Relaxed structures from a DFT study of Ni on In's site at the In core of the 90° Shockley partial in InP (F-43m)

They can include metastable forms and reference structures, such as a clean host or a free molecule. Learned potentials proposed many of the starting structures, and made any amorphous part.

The defect in the dipole's cell (In287NiP288, net moment 3 μB), relaxed in r2SCAN:
576
Lattice="20.4103 -20.5032 0.021 22.9027 20.5032 -0.0398 0 0 16.707" pbc="T T T"
In 23.659 -16.658 0.026
P 23.524 -14.101 0.011
In 25.914 -13.215 0.014
P 11.418 -10.668 0.019
P 25.879 -10.663 0.007
In 28.291 -9.85 0.019
In 21.093 -9.824 0.005
P 21.138 -7.263 0.004
P 28.307 -7.287 0.013
In 8.95 -6.364 0.011
In 23.548 -6.4 0.004
In 30.702 -6.441 0.029
P 30.782 -3.871 0.013
P 37.694 -3.931 -0.001
P 8.854 -3.808 0.007
P 23.694 -3.838 -0.002
In 18.925 -2.984 0
In 26.101 -2.962 -0.007
P 19.335 -0.447 0.006
In 8.181 0.421 -0.006
P 36.883 2.936 -0.008
P 22.056 2.989 -0.007
P 14.968 3.112 -0.001
In 17.345 3.901 0.002
In 24.475 3.863 -0.011
P 17.428 6.443 0.013
P 24.593 6.418 -0.004
P 31.883 6.36 0.038
In 12.648 7.239 -0.015
In 19.819 7.279 0
In 27.014 7.264 0
In 34.307 7.252 -0.009
P 12.645 9.785 -0.007
P 19.836 9.831 0.006
P 27.051 9.826 -0.007
In 15.036 10.62 0.036
In 22.231 10.691 -0.008
In 29.47 10.684 0.006
P 22.182 13.25 -0.015
P 29.441 13.247 -0.019
In 17.39 14.022 -0.002
In 24.586 14.104 -0.023
In 19.64 17.492 -0.033
P 3.537 -0.441 0.051
In 31.865 3.78 0.112
P 15.005 13.171 0.091
In 14.523 0.596 0.187
In 33.185 -3.092 0.29
P 33.934 -0.618 0.902
In 12.012 0.681 1.401
P 36.007 -0.631 1.742
P 12.741 -3.699 1.939
In 12.67 -6.283 2.034
P 30.05 -0.5 2.007
In 25.38 0.445 1.993
In 40.853 0.448 2.037
In 23.227 17.511 2.046
P 22.849 20.058 2.043
P 17.635 -17.506 2.087
In 20.049 -16.648 2.092
P 19.919 -14.094 2.092
P 27.104 -14.079 2.082
In 15.032 -13.265 2.096
In 22.327 -13.242 2.094
P 15.037 -10.685 2.092
P 22.289 -10.685 2.09
P 29.459 -10.73 2.101
In 31.855 -9.913 2.099
In 10.216 -9.764 2.112
In 17.466 -9.824 2.094
In 24.69 -9.826 2.095
P 31.843 -7.372 2.098
P 17.518 -7.257 2.098
P 24.722 -7.269 2.089
P 10.233 -7.177 2.096
In 19.945 -6.405 2.094
In 27.123 -6.428 2.089
P 27.227 -3.868 2.078
P 5.226 -3.814 2.1
P 20.098 -3.845 2.097
In 36.514 -3.146 2.103
In 22.522 -2.969 2.082
In 29.623 -3.043 2.096
In 7.65 -2.919 2.134
In 15.272 -2.929 2.06
P 15.847 -0.435 2.135
P 22.937 -0.427 2.06
In 4.776 0.44 2.113
In 18.233 0.428 2.121
P 4.464 2.989 2.09
P 11.328 3.042 2.129
P 18.479 2.982 2.089
P 25.701 2.992 2.064
In 35.547 3.721 2.079
In 28.157 3.824 2.073
In 6.859 3.874 2.091
In 13.701 3.932 2.058
In 20.876 3.85 2.087
P 35.509 6.319 2.067
P 20.995 6.407 2.089
P 28.24 6.392 2.082
P 13.816 6.466 2.099
In 9.109 7.213 2.116
In 30.674 7.239 2.131
In 16.218 7.251 2.102
In 23.395 7.277 2.086
P 16.236 9.799 2.12
P 23.433 9.837 2.083
P 30.705 9.821 2.094
In 18.625 10.655 2.097
In 25.843 10.697 2.08
P 18.583 13.21 2.096
P 25.812 13.259 2.069
In 20.968 14.083 2.076
In 28.228 14.127 2.071
P 20.84 16.64 2.057
In 34.223 -6.548 2.226
P 7.241 -0.372 2.218
P 33.034 2.884 2.25
P 34.166 -4.007 2.412
In 32.352 0.414 2.65
P 12.166 -0.37 3.838
In 28.828 0.426 4.039
In 37.087 0.427 3.991
Ni 10.373 4.003 3.982
P 13.861 -7.18 4.149
In 11.614 -2.866 4.095
P 26.442 -0.441 4.131
P 39.568 -0.44 4.054
In 1.146 0.436 4.147
P 14.878 2.984 4.125
P 36.855 2.971 4.147
P 8.224 3.262 4.148
In 39.297 3.84 4.128
P 24.443 16.649 4.139
In 19.637 17.522 4.132
P 21.25 -17.517 4.177
In 23.652 -16.657 4.179
P 16.279 -14.104 4.178
P 23.517 -14.105 4.18
In 25.918 -13.257 4.176
In 18.702 -13.247 4.178
P 11.421 -10.679 4.193
P 18.679 -10.687 4.177
P 25.859 -10.702 4.178
In 28.26 -9.881 4.175
In 13.835 -9.766 4.171
In 21.094 -9.833 4.178
P 21.141 -7.273 4.176
P 28.25 -7.337 4.178
In 30.661 -6.598 4.191
In 16.314 -6.366 4.183
In 23.547 -6.405 4.175
In 9.029 -6.254 4.188
P 30.641 -4.072 4.168
P 37.703 -3.911 4.204
P 16.431 -3.803 4.187
P 23.686 -3.848 4.168
P 9.06 -3.649 4.187
In 3.944 -2.99 4.178
In 18.899 -2.967 4.179
In 26.092 -2.989 4.164
P 3.555 -0.447 4.165
P 19.343 -0.434 4.234
In 14.622 0.427 4.191
In 21.777 0.436 4.177
P 29.354 2.947 4.184
P 22.073 2.987 4.167
In 17.275 3.828 4.167
In 24.493 3.855 4.156
P 10.239 6.255 4.18
P 17.394 6.386 4.185
P 24.61 6.418 4.166
P 31.879 6.352 4.242
In 12.574 7.235 4.182
In 19.789 7.244 4.175
In 34.31 7.237 4.162
In 27.029 7.279 4.166
P 12.622 9.789 4.182
P 19.823 9.802 4.179
P 27.077 9.849 4.164
In 15.028 10.589 4.215
In 22.218 10.674 4.171
In 29.498 10.73 4.173
P 22.175 13.233 4.163
P 29.506 13.312 4.155
In 17.385 14.033 4.189
In 24.577 14.093 4.155
In 8.298 0.721 4.294
In 31.848 3.772 4.332
P 15.019 13.136 4.267
In 32.927 -3.128 4.49
P 32.252 -0.636 5.128
In 10.978 0.767 5.758
P 30.173 -0.633 5.95
P 11.254 3.272 5.966
P 36.124 -0.502 6.135
In 40.826 0.434 6.143
In 29.584 -3.128 6.241
In 7.636 -2.921 6.246
In 25.353 0.459 6.247
P 4.458 2.999 6.228
In 20.872 3.839 6.25
In 6.854 3.891 6.195
In 13.722 3.867 6.205
In 28.124 3.854 6.245
P 13.821 6.421 6.245
In 9.093 7.258 6.198
P 25.809 13.249 6.241
In 20.971 14.093 6.247
In 28.225 14.114 6.239
P 20.837 16.653 6.224
In 23.226 17.523 6.223
P 22.859 20.073 6.186
P 17.613 -17.516 6.258
In 20.034 -16.661 6.262
P 19.908 -14.104 6.268
P 27.098 -14.064 6.276
In 22.319 -13.252 6.267
In 15.074 -13.221 6.267
P 15.054 -10.654 6.255
P 22.281 -10.693 6.269
P 29.453 -10.692 6.265
In 31.851 -9.883 6.29
In 10.218 -9.768 6.281
In 17.482 -9.815 6.264
In 24.682 -9.833 6.262
P 17.532 -7.255 6.257
P 24.708 -7.278 6.266
P 31.845 -7.34 6.303
P 10.232 -7.18 6.276
In 27.112 -6.456 6.269
In 19.956 -6.405 6.263
In 12.671 -6.298 6.259
P 27.191 -3.899 6.264
P 5.218 -3.83 6.258
P 20.105 -3.849 6.256
P 12.741 -3.71 6.255
In 36.507 -3.051 6.275
In 22.529 -2.978 6.259
In 15.249 -2.91 6.295
P 7.088 -0.403 6.267
P 22.945 -0.438 6.261
In 4.681 0.446 6.258
In 18.089 0.432 6.3
P 18.463 2.976 6.253
P 25.683 3.003 6.255
In 35.641 3.844 6.278
P 20.992 6.4 6.26
P 28.23 6.415 6.263
P 35.558 6.405 6.253
In 16.213 7.242 6.274
In 23.396 7.267 6.252
In 30.661 7.266 6.307
P 16.236 9.792 6.3
P 23.433 9.828 6.256
P 30.701 9.84 6.269
In 18.627 10.645 6.266
In 25.844 10.686 6.252
P 18.592 13.198 6.267
In 34.235 -6.535 6.369
P 15.617 -0.37 6.396
P 33.22 2.94 6.431
P 34.191 -3.988 6.486
In 33.844 0.463 6.822
P 10.57 -0.408 8.023
In 11.285 -2.893 8.243
In 29.125 0.435 8.193
In 37.363 0.404 8.167
In 10.302 3.931 8.231
P 21.253 -17.517 8.342
In 23.659 -16.657 8.336
In 25.905 -13.205 8.343
In 28.283 -9.829 8.348
P 13.894 -7.226 8.325
In 16.337 -6.394 8.348
P 16.483 -3.839 8.341
In 26.102 -2.963 8.346
P 39.75 -0.453 8.275
P 19.346 -0.448 8.336
P 26.638 -0.433 8.262
In 1.141 0.432 8.334
In 21.754 0.441 8.326
P 36.884 2.937 8.345
P 7.939 3.013 8.326
P 22.06 2.989 8.342
P 29.388 2.977 8.312
P 14.952 3.111 8.305
In 17.336 3.9 8.334
In 24.479 3.864 8.341
In 39.3 3.854 8.321
P 24.595 6.42 8.348
P 10.245 6.472 8.323
In 12.649 7.255 8.333
In 34.308 7.252 8.346
P 12.647 9.798 8.345
P 27.054 9.83 8.347
In 22.233 10.694 8.344
P 22.186 13.253 8.337
P 29.446 13.255 8.336
In 24.591 14.108 8.33
P 24.464 16.667 8.31
In 19.641 17.494 8.32
P 16.284 -14.09 8.359
P 23.52 -14.1 8.354
In 18.707 -13.238 8.359
P 11.418 -10.667 8.375
P 18.678 -10.677 8.358
P 25.876 -10.655 8.353
In 13.845 -9.797 8.351
In 21.095 -9.824 8.358
P 21.139 -7.263 8.358
P 28.304 -7.27 8.359
In 8.957 -6.357 8.366
In 23.549 -6.401 8.357
In 30.703 -6.435 8.379
P 30.782 -3.866 8.365
P 37.695 -3.929 8.352
P 8.864 -3.795 8.36
P 23.694 -3.838 8.352
In 3.974 -2.973 8.354
In 18.929 -2.984 8.35
P 3.58 -0.429 8.38
In 8.193 0.459 8.393
P 17.431 6.443 8.36
P 31.883 6.361 8.392
In 19.823 7.28 8.35
In 27.016 7.267 8.353
P 19.838 9.832 8.357
In 15.039 10.627 8.389
In 29.473 10.689 8.359
P 15.007 13.177 8.444
In 17.392 14.025 8.351
In 31.866 3.781 8.467
In 33.185 -3.089 8.643
In 14.541 0.595 8.55
P 33.934 -0.616 9.256
In 12.056 0.615 9.824
P 36.008 -0.627 10.095
P 12.753 -3.711 10.275
In 25.38 0.444 10.346
P 11.414 3.056 10.338
P 17.641 -17.504 10.435
In 20.057 -16.648 10.435
P 19.92 -14.095 10.443
P 27.082 -14.049 10.428
In 22.328 -13.244 10.443
P 15.038 -10.685 10.445
P 22.29 -10.686 10.443
P 29.447 -10.67 10.444
In 31.858 -9.898 10.448
In 17.468 -9.824 10.448
In 24.691 -9.824 10.445
P 24.722 -7.267 10.444
In 19.946 -6.404 10.448
In 27.123 -6.427 10.443
In 12.673 -6.292 10.379
P 27.227 -3.866 10.433
In 22.523 -2.968 10.436
In 29.623 -3.042 10.449
In 15.281 -2.924 10.409
P 30.049 -0.498 10.362
P 22.937 -0.426 10.41
In 40.863 0.45 10.382
P 4.397 2.982 10.42
P 18.483 2.988 10.424
P 25.701 2.992 10.417
In 35.55 3.721 10.433
In 28.157 3.824 10.427
In 6.756 3.911 10.388
In 13.779 3.948 10.395
In 20.879 3.854 10.432
P 35.51 6.319 10.421
P 20.999 6.411 10.44
P 28.24 6.392 10.435
P 13.837 6.48 10.441
In 9.065 7.293 10.405
In 23.399 7.279 10.438
P 23.435 9.84 10.435
P 30.705 9.823 10.447
In 18.634 10.662 10.448
In 25.845 10.699 10.434
P 18.588 13.216 10.448
P 25.813 13.261 10.423
In 20.973 14.088 10.429
In 28.229 14.129 10.428
P 20.843 16.645 10.409
In 23.231 17.515 10.398
P 22.862 20.063 10.378
In 15.034 -13.265 10.45
In 10.215 -9.761 10.466
P 31.845 -7.359 10.451
P 17.518 -7.256 10.452
P 10.233 -7.173 10.452
P 5.227 -3.814 10.454
P 20.098 -3.842 10.451
In 36.516 -3.141 10.456
In 7.65 -2.911 10.488
P 15.903 -0.438 10.467
In 4.791 0.44 10.473
In 18.275 0.431 10.459
In 30.674 7.24 10.484
In 16.24 7.264 10.451
P 16.245 9.81 10.472
In 34.226 -6.54 10.578
P 7.243 -0.374 10.586
P 33.036 2.884 10.604
P 34.168 -4 10.765
In 32.352 0.415 11.005
P 12.318 -0.418 12.199
In 37.093 0.428 12.343
In 11.642 -2.881 12.437
P 39.576 -0.434 12.402
In 28.825 0.426 12.394
P 21.234 -17.518 12.532
In 23.633 -16.657 12.536
P 16.282 -14.103 12.532
P 23.51 -14.105 12.535
In 18.706 -13.249 12.532
In 25.905 -13.248 12.535
P 11.421 -10.677 12.546
P 18.681 -10.688 12.532
P 25.855 -10.696 12.536
In 28.253 -9.873 12.539
In 13.835 -9.764 12.524
In 21.097 -9.834 12.533
P 21.142 -7.273 12.531
P 28.249 -7.33 12.537
P 13.86 -7.179 12.501
In 30.661 -6.595 12.546
In 16.313 -6.363 12.535
In 23.548 -6.406 12.531
In 9.03 -6.236 12.544
P 30.642 -4.07 12.523
P 16.43 -3.799 12.541
P 23.685 -3.848 12.524
P 9.066 -3.63 12.545
In 3.941 -2.989 12.533
In 18.898 -2.962 12.532
In 26.092 -2.991 12.521
P 3.542 -0.447 12.511
P 26.439 -0.441 12.487
In 1.139 0.436 12.495
In 14.713 0.406 12.544
In 21.785 0.438 12.532
P 29.353 2.947 12.538
P 14.914 2.976 12.468
P 22.07 2.991 12.518
P 36.861 2.972 12.501
P 7.875 3.111 12.493
In 17.302 3.833 12.515
In 39.305 3.84 12.481
In 10.266 3.942 12.458
In 24.49 3.856 12.508
P 17.403 6.391 12.538
P 24.61 6.419 12.519
P 10.255 6.483 12.49
In 19.797 7.249 12.529
In 34.31 7.238 12.516
In 12.652 7.287 12.531
In 27.029 7.28 12.52
P 12.64 9.828 12.534
P 19.826 9.806 12.532
P 27.078 9.849 12.517
In 22.22 10.677 12.525
In 29.5 10.732 12.527
P 22.175 13.235 12.516
P 29.509 13.314 12.509
In 17.394 14.043 12.543
In 24.576 14.094 12.509
P 24.44 16.65 12.492
In 19.642 17.528 12.485
P 37.707 -3.902 12.557
P 19.354 -0.43 12.589
P 31.879 6.352 12.596
In 15.048 10.613 12.568
P 15.027 13.154 12.62
In 8.363 0.595 12.716
In 31.848 3.772 12.686
In 32.927 -3.126 12.844
P 32.252 -0.635 13.483
In 10.844 0.601 13.988
P 30.173 -0.633 14.305
P 36.126 -0.501 14.487
In 40.825 0.434 14.497
P 11.426 3.042 14.53
P 22.856 20.075 14.54
P 17.615 -17.515 14.617
In 20.038 -16.661 14.626
P 19.91 -14.104 14.626
P 27.086 -14.065 14.635
In 22.321 -13.254 14.629
In 15.075 -13.22 14.621
P 15.053 -10.652 14.61
P 22.282 -10.695 14.626
P 29.452 -10.689 14.627
In 10.216 -9.766 14.633
In 17.482 -9.813 14.617
In 24.683 -9.835 14.626
P 17.529 -7.253 14.61
P 24.709 -7.28 14.624
P 10.231 -7.178 14.629
In 27.113 -6.46 14.633
In 19.954 -6.403 14.617
In 12.671 -6.297 14.615
P 27.192 -3.903 14.622
P 5.203 -3.846 14.611
P 20.102 -3.846 14.611
P 12.74 -3.713 14.619
In 29.584 -3.129 14.597
In 36.508 -3.051 14.629
In 22.526 -2.976 14.614
In 7.614 -2.92 14.61
P 6.987 -0.436 14.64
P 22.94 -0.435 14.623
In 4.624 0.43 14.634
In 25.349 0.459 14.604
P 4.39 2.985 14.609
P 18.464 2.981 14.615
P 25.679 3.004 14.608
In 20.872 3.84 14.606
In 35.643 3.844 14.63
In 6.765 3.892 14.615
In 13.816 3.856 14.577
In 28.121 3.854 14.599
P 13.83 6.413 14.6
P 20.992 6.4 14.616
P 28.229 6.414 14.616
P 35.559 6.405 14.606
In 16.223 7.244 14.629
In 9.075 7.264 14.604
In 23.395 7.265 14.607
P 23.43 9.826 14.61
P 30.7 9.84 14.622
In 18.631 10.646 14.621
In 25.841 10.681 14.605
P 18.593 13.199 14.621
P 25.802 13.241 14.595
In 20.971 14.093 14.601
In 28.216 14.104 14.591
P 20.836 16.654 14.577
In 23.224 17.524 14.578
In 31.854 -9.883 14.65
P 31.845 -7.34 14.658
In 34.236 -6.533 14.724
In 15.246 -2.91 14.652
In 18.11 0.435 14.663
In 30.661 7.266 14.66
P 16.239 9.794 14.654
P 34.192 -3.987 14.84
P 15.65 -0.374 14.769
P 33.222 2.941 14.784
In 33.846 0.463 15.175
P 10.562 -0.438 16.351
In 29.124 0.435 16.547
In 37.363 0.403 16.522
In 11.274 -2.894 16.61
P 39.751 -0.454 16.631
P 26.637 -0.433 16.617
P 21.251 -17.516 16.717
P 16.283 -14.09 16.714
In 18.706 -13.238 16.715
P 18.677 -10.677 16.711
In 13.843 -9.794 16.706
P 13.89 -7.221 16.684
In 16.334 -6.393 16.704
P 16.479 -3.839 16.7
In 3.966 -2.979 16.706
In 1.112 0.431 16.704
In 21.745 0.44 16.691
P 7.944 2.984 16.672
P 29.388 2.977 16.665
In 10.318 3.875 16.669
In 39.299 3.853 16.677
P 10.253 6.425 16.684
P 24.457 16.661 16.665
